| formula | case | theory | remark | κL (300 K, defect mass perturbation only) [W/m·K] | lattice thermal conductivity κL at 300 K including only the force-constant perturbation of the defect [W/m·K] |
|---|---|---|---|---|---|
| β-SiC | zirconium incorporated on the carbon sublattice, neutral, off-site Zr, vacancy–interstitial-like, defect concentration 1×10²⁰ cm⁻³ | r2SCAN + T-matrix and Boltzmann transport | this method missed its lab check; may not be converged in the phonon mesh | 216 | 186 |